{"compound": "a Si dangling bond (backed by three Si) near the interface of SiO2 on Si0.75Ge0.25(001) strained to Si", "system": "0.8 Å into the Si0.75Ge0.25 from interface 2, total charge -1, reaction: Si-H + H in a bond of the channel → bare Si + H2", "method": "HSE06 + transition-state theory with a kT/h prefactor", "remark": "one path at one site in one model; the bonds that change differ from those named; the reactants have a lower arrangement; this method missed its lab check", "log10 of the zero-point-corrected forward rate per second (at 125 °C)": 3.4, "log10 of the zero-point-corrected forward rate per second (at 400 °C)": 7.5}
{"compound": "silicon (100)-(2×1) with a single hydrogen on each dimer atom", "system": "etch step (*Ge)2(*GeH)SiF + HF(g) → (*Ge)2SiF2 + *GeH2 (HF breaking the Si-Ge dimer bond; Ge in place of three of the site's Si neighbours), surface unit cell of 1.18 nm²", "method": "rev-vdW-DF2//r²SCAN+rVV10", "remark": "r2SCAN+rVV10 missed its lab check on barriers", "activation barrier (from the adsorbed state) [eV]": 1.24, "transition-state energy (relative to the separated reactants) [eV]": 0.98, "reverse barrier [eV]": 2.25}
{"compound": "CHNH* → CH* + NH* on the Mo/N-terminated β-Mo2N(001) surface", "method": "rev-vdW-DF2", "remark": "not checked against measurements", "reaction energy (each species adsorbed separately) [eV]": -0.86}
{"compound": "wurtzite Al0.75Sc0.25N carrying Be on the cation sublattice at 4.17% site occupancy and O on the anion sublattice at 4.17% site occupancy", "system": "unstressed single-domain crystal, disorder represented by a single Al34Sc12Be2N46O2 quasirandom cell", "method": "DFT (PBEsol)", "remark": "the same calculation in r2SCAN+rVV10 missed its lab check", "piezoelectric constant d33 [pm/V]": 19.5, "piezoelectric constant d31 [pm/V]": -7.1, "piezoelectric constant d15 [pm/V]": -2.6, "piezoelectric constant d33,f of a clamped film (along c) [pm/V]": 11.30}
{"compound": "low-density a-InGaZnO4 model with ρ = 5.53 g·cm⁻³", "system": "Zn atom (bonded to 5 O; 2.40 Å from the defect) at interstitial H (charge +1; as a hydroxyl; nearest metals Zn at 2.4 Å, Ga at 2.6 Å, Ga at 2.6 Å, In at 3.1 Å and Zn at 3.2 Å)", "method": "HSE06 on r²SCAN geometries", "remark": "such values missed their lab check; a learned potential made the glass", "quadrupole coupling C_Q of ⁶⁷Zn [MHz]": -19.6}
{"compound": "a free-standing (011) film of 8 cation layers cut from polar orthorhombic (Pca21) Hf0.5Zr0.5O2", "system": "polar axis c, Hf and Zr in alternate planes, with 1 × (O replaced by N on the positive face and O replaced by F on the negative face) per 37 Å² cell", "method": "r²SCAN+rVV10", "remark": "not checked against measurements", "change from the bulk in the spacing between cation layers 1 and 2 (counted from the polarization's positive face) [%]": -27.7, "change from the bulk in the spacing between cation layers 2 and 3 (counted from the polarization's positive face) [%]": 11.8, "change from the bulk in the spacing between cation layers 3 and 4 (counted from the polarization's positive face) [%]": -3.4, "change from the bulk in the spacing between cation layers 4 and 5 (counted from the polarization's positive face) [%]": 2.7, "change from the bulk in the spacing between cation layers 5 and 6 (counted from the polarization's positive face) [%]": -2.2, "change from the bulk in the spacing between cation layers 6 and 7 (counted from the polarization's positive face) [%]": 4.5}
{"compound": "gas-phase dissociative electron attachment e⁻ + Si(NMe2)3(OMe) → Si(NMe2)2(OMe)⁻ + NMe2", "method": "r²SCAN-D4//ωB97X-D3(BJ)", "remark": "not checked against measurements", "thermochemical threshold energy at 0 K [eV]": 2.97}
{"compound": "β-ZrF4 (100) surface", "system": "reaction Zr* + F* + SiBr4(g) → ZrBr* + SiFBr3(g) at a top Zr atom (originally bonded to 6 F), surface unit cell of 1.54 nm²", "method": "ωB97M-V//r²SCAN+rVV10", "remark": "not checked against measurements", "reaction energy of the ligand's uptake [eV]": -0.26}
{"compound": "free-standing (010) slab of monoclinic (P21/c) ZrO2 with 6 cation layers", "system": "ε_∥ = +1.5% (biaxial), no surface passivation", "method": "r²SCAN+rVV10", "remark": "not checked against measurements; the k-mesh can miss a band edge", "electron affinity (from the bulk band edge, mean of both faces) [eV]": 3.83}
{"compound": "gaseous RuH(O)F3", "method": "ωB97X-D3(BJ)", "remark": "a species has a lower, rearranged form", "dipole moment [D]": 2.66}
{"compound": "the reaction CHC(CF3)O* → CF3CO* + CH* on Ir(211)", "method": "rev-vdW-DF2", "remark": "this method missed its lab check", "activation barrier from the adsorbed reactant [eV]": 0.89}
{"compound": "bare Ru(0001)", "system": "reaction Ru(dmpd)2 → C14H21Ru* + H* (by C-H scission; Ru(dmpd)2 = bis(2,4-dimethylpentadienyl)ruthenium), 1.01 nm² cell", "method": "r²SCAN+rVV10", "remark": "crowded by its periodic images", "Bader charge of the reacting Ru atom at the transition state [e]": 0.11, "Bader charge of the reacting C atom at the transition state [e]": -0.32, "Bader charge of the reacting H atom at the transition state [e]": -0.06}
{"compound": "single gas-phase pair of neutral K and Nb atoms", "system": "different orbitals for different spins, lowest state found", "method": "scalar-relativistic r²SCAN", "expectation value of S² (2 Å apart)": 12, "expectation value of S² (2.2 Å apart)": 12, "expectation value of S² (2.4 Å apart)": 12, "expectation value of S² (2.6 Å apart)": 12}
{"compound": "bare Cu(111)", "system": "reaction HfCp(NMe2)3 → Hf(C5H5)(NMe2)2* + NMe2* (HfCp(NMe2)3 = (cyclopentadienyl)tris(dimethylamido)hafnium) at a full inhibitor layer of butanethiol (bound by BuSH → C4H9S* + ½ H2; 6.1 per nm²), 1.48 nm² cell", "method": "r²SCAN+rVV10", "remark": "not checked against measurements; a surface atom is drawn up, over an unknown barrier; from a constrained structure, not a true saddle; includes a rearrangement of the surface; the inhibitors move aside, over an unknown barrier", "transition-state energy (relative to the separated reactants) [eV]": 2.75, "activation barrier (from the adsorbed state) [eV]": 3.24, "shift of the transition-state energy by the inhibitor (inhibited less uninhibited surface, each at its best site) [eV]": 3.53}
{"compound": "polar orthorhombic (Pca21) ZrO2 with Mn on 3.12% of the cation sites and compensating vacancies on 1.56% of the O sites", "system": "stress-free, one quasi-random Zr31MnO63 cell, uniform polarization reversal through the tetragonal structure", "method": "r2SCAN meta-GGA", "remark": "the same calculation in r2SCAN+rVV10 missed its lab check; real films switch at far lower fields", "intrinsic coercive field from the path's steepest slope (forward) [MV/cm]": 8.7, "intrinsic coercive field from the path's steepest slope (backward) [MV/cm]": 6.8}
{"compound": "isolated F adatom on an unsupported hBN monolayer", "method": "HSE06 hybrid DFT", "remark": "such sites, shapes and spins missed their lab check", "net spin moment (charge -1) [μB]": 0.0, "distance from the F atom to its nearest neighbour, B (charge -1) [Å]": 1.44, "Bader charge of the F atom (charge -1) [e]": -0.88}
{"compound": "(110)-stacked superlattice of perovskite-structured SrTiO3 and BaTiO3", "system": "3 and 1 cation planes in turn, stress-free, space group Pm, pseudocubic axes a ≤ b, single domain at 0 K and fixed strain", "method": "DFT-LDA", "remark": "the same calculation in r2SCAN+rVV10 missed its lab check; a very soft mode makes the permittivity uncertain normal to the layers; functionals disagree over twofold along one direction; functionals disagree on how polar it is; the cell is polar, so this may be a frozen ferroelectric's response; omits the quantum motion that keeps real SrTiO3 non-polar", "mean static permittivity": 1140, "static permittivity normal to the layers": 1840, "static permittivity along a": 1260, "static permittivity along b": 1260, "static permittivity along c": 900}
{"compound": "Mg-doped polar orthorhombic ZrO2 (Pca2₁) with Mg on 6.25% of cation sites and charge-compensating vacancies on 3.12% of O sites", "system": "zero pressure, one Zr30Mg2O62 SQS", "method": "r2SCAN meta-GGA", "remark": "not checked against measurements", "mean optical permittivity": 4.87}
{"compound": "wurtzite GaN carrying Mg on the cation sublattice at 2.08% site occupancy and O on the anion sublattice at 2.08% site occupancy", "system": "unstressed single-domain crystal, disorder represented by a single Ga47MgN47O quasirandom cell", "method": "r2SCAN meta-GGA", "remark": "not checked against measurements", "piezoelectric constant e33 [C/m²]": 0.75, "piezoelectric constant e31 [C/m²]": -0.42, "piezoelectric constant e15 [C/m²]": -0.29, "piezoelectric constant e31,f of a clamped film [C/m²]": -0.60}
{"compound": "NH2/NH3-terminated AlN(0001), with NH2 on 3/4 and NH3 on 1/4 of the topmost Al atoms", "system": "tetrakis(dimethylamido)molybdenum adsorbed, surface cell area 1.00 nm², p = 10 Pa", "method": "transition-state theory on HSE06-D3(BJ)//r²SCAN+rVV10", "remark": "not checked against measurements; the polar slab has an unscreened field", "log10 of the equilibrium fractional coverage by the intact molecule, ignoring reactions (250 °C)": -7.5}
{"compound": "short-circuited Mo(110)/Pca2_1-Hf0.5Zr0.5O2(001)/Mo(110) heterostructure", "system": "8 cation planes thick, ordered alloy, bcc Mo strained to fit the film, abrupt single-domain model, polarization counted from cubic fluorite, with 1/2 O removed and 1/2 N added for each outermost cation at its top interface, at the bottom electrode", "method": "r²SCAN+rVV10", "remark": "this method missed its lab check; includes any change in the interface's bonding", "change in the electron barrier on polarization switching (pointing away from the electrode minus toward it) [eV]": 0.19, "change in the electron barrier on polarization switching (pointing away from the electrode minus toward it, scaled to a thick film) [eV]": 0.19, "effective screening length [Å]": 0.015}
{"compound": "orthorhombic hafnium silicide HfSi2", "space_group": "Cmcm", "system": "cleavage fracture on (001) planes, C49 structure, axes c < a < b, cut between atomic planes 1.82 Å apart, with Hf and Si outermost on both sides", "method": "r2SCAN meta-GGA", "remark": "not checked against measurements", "relaxed work of separation (both faces together, in the 1×1 cell) [J/m²]": 3.03, "rigid work of separation (both faces together, unrelaxed) [J/m²]": 3.46, "peak traction (in rigid separation) [GPa]": 31.4, "opening at the peak traction [Å]": 0.52, "rigid work of separation per broken bond [eV]": 0.64}
{"compound": "tetragonal P42/nmc Hf0.5Zr0.5O2 with Ba substituting 6.25% of the cation sites and charge-compensating vacancies on 3.12% of the O sites", "system": "epitaxial constraint: polar phase (001), biaxial strain +2%, orientation of lowest energy for this phase, 1 SQS, Hf15Zr15Ba2O62", "method": "HSE06 on r²SCAN+rVV10 geometries", "remark": "not checked against measurements; the tetragonal cell is distorted, and is tetragonal only on average", "calculated band gap (counting any defect levels) [eV]": 5.56}
{"compound": "an adlayer of NH2 on Al/Ir-terminated IrAl(110)", "system": "1.02 nm² cell", "method": "rev-vdW-DF2", "remark": "not checked against measurements", "mean formation energy per adsorbate (1.0 per nm², against NH3(g) and H2(g)) [eV]": -0.53, "mean formation energy per adsorbate (3.9 per nm², against NH3(g) and H2(g)) [eV]": -0.52, "mean formation energy per adsorbate (5.9 per nm², against NH3(g) and H2(g)) [eV]": -0.48, "mean formation energy per adsorbate (7.8 per nm², against NH3(g) and H2(g)) [eV]": -0.47, "mean formation energy per adsorbate (8.8 per nm², against NH3(g) and H2(g)) [eV]": -0.33}